Computed values

A neutral vacant Zn site in tetragonal ordered Mg₀.₅Zn₀.₅O (#123) (32-atom supercell, referenced to the pure elements) was studied in WC (remark: doubtful: it includes the strain energy of another functional's geometry), where its defect formation energy equals 4.55 eV.
A neutral Rh antisite on the Ca site in cubic Laves phase CaRh₂ (24-atom supercell, Ca-rich conditions) was studied in DFT-PBEsol (remark: doubtful: it includes the strain energy of another functional's geometry), where its defect formation energy equals 3.33 eV.
A neutral Si antisite on the Ge site (next to 4 Ge) in monoclinic Ge₂Si (#8) (30-atom supercell, Ge-rich conditions) was studied in DFT-PBEsol, where its defect formation energy equals 0.00 eV.
Within r²SCAN+rVV10, a neutral Sb interstitial in Na2Ti2Sb2O (I4/mmm) (35-atom cell, from the pure elements) (remark: doubtful: it includes the strain energy of another functional's geometry) is found to have a defect formation energy of 3.02 eV.
A neutral Sc antisite on the Fe site in cubic ScHfFe₄ (#216) (24-atom supercell, referenced to the pure elements) was studied in MACE-MPA-0 (machine-learned potential), where its defect formation energy equals 2.00 eV.
Within DFT-PBE, neutral interstitial C in 15R-SiC (#160) (40-atom supercell, Si-rich conditions) is found to have a defect formation energy of 7.00 eV.
A neutral Cu vacancy in NiCu2 (Immm) (27-atom cell, Cu-rich) was studied in DFT (r2SCAN), where its defect formation energy equals 1.51 eV.
A neutral vacant O site (site 1 of 4) in tetragonal Sr₂CaTa₃O₉ (#123) (30-atom supercell, referenced to the pure elements) was studied in DFT-PBEsol, where its defect formation energy equals 6.10 eV.